With GAM, we obtain for a (11-20) film of WMoGe2 (about 10 Å thick) a work function of 4.19 eV.